Formula  Space group  System  Functional  Remark  Result
WPtNi2  I-4m2  -  PBEsol  -  D(E) averaged from about 0.4 eV below to about 0.4 eV above E$_{F}$ 0.663 states/eV per atom
SnPtSe4  C2/m  sheet, 2 layers  rev-vdW-DF2  -  VBM depth below vacuum 5.55 eV
FePt4Pd4  I4/mmm  -  PBEsol  -  cell volume per atom 14.5 Å3/atom
(100)-oriented MgAg$_{3}$ZnGa surface  P2$_{1}$/m, #11  22.2 Å thick film  r²SCAN+SOC  -  workfunction 4.14 eV
Ag$_{2}$Au$_{6}$Ga$_{2}$Sb  Cm, #8  -  PBEsol  -  cell volume per atom 17.5 Å3/atom
(11$\bar{2}$0)-oriented AgInSn surface  R3m, #160  5.0 Å thick film  PBEsol  -  workfunction 4.05 eV
Fe$_{11}$Si$_{5}$  Pm$\bar{3}$m, #221  -  PBEsol+DMFT  -  largest lasting magnetic moment of any d shell in the paramagnetic regime 2.346 μB; largest unscreened (instantaneous) d-shell local moment 2.608 μB
Ba$_{4}$PdAg$_{3}$  Pmm2, #25  substitutional platinum on the palladium site, 1 out of 4  TM  doubtful: it includes the strain energy of another functional's geometry  substitutional energy -0.38 eV
BaSbGaS$_{4}$  P2$_{1}$/m, #11  substitutional selenium on the sulfur site (site 1 of 3), 1 out of 16  PBEsol  -  calculated largest eigenvalue gap in the neighborhood of the Fermi level 1.878 eV; calculated HOMO-LUMO energy gap ΔE$_{HL}$ 1.878 eV
ordered ScTiSi$_{0.75}$Ge$_{0.25}$  I4mm, #107  -  PBEsol  -  D(E) averaged from about 0.4 eV below to about 0.4 eV above E$_{F}$ 0.916 states/eV per atom; enthalpy of mixing ΔH$_{mix}$ from the P4/nmm end members ScTiSi and ScTiGe -0.140 meV atom⁻¹
Ti$_{2}$GeN  R$\bar{3}$m, #166  neutral nitrogen-site vacancy, calculated in a cell of 28 atoms  r2SCAN  -  D(E) averaged from about 0.4 eV below to about 0.4 eV above E$_{F}$ 0.649 states/eV per atom
Pd3Cu7  C2/m  -  PBEsol  -  cell volume per atom 12.4 Å3/atom